Simulation summary

- rhombohedral PtAu in R-3m: AM05 N(E) within ~0.2 eV of EF 0.580 states/eV per atom, mean Fermi velocity ⟨vF⟩ 6.416 10⁵ m/s
- NaTl-type LiZn in Fd-3m, +3.6% shear strain between [001] and [110]: DFT (PBE) N(E) within ~0.2 eV of EF 0.317 states/eV per atom, mean Fermi velocity ⟨vF⟩ 9.901 10⁵ m/s, strain energy 2.640 meV atom⁻¹, shear stress 1.665 GPa